Calculated properties

Q: What does DFT (PBEsol) give for the (001) face of Al4Ni3 (space group No. 12) (6.2 Å thick film)?
A: The WF is 4.72 eV.